Calculated properties

Ru$_{3}$Ga$_{2}$Al, (010)-oriented film, ≈13-Å-thick layer, film plane {110} in the underlying cubic frame; GGA-PBEsol; work function φ 4.8 eV
CaScBi$_{2}$ (R$\bar{3}$m), (10$\bar{1}$0) surface plane, 12.2 Å thick film; HSE; work function φ 3.2 eV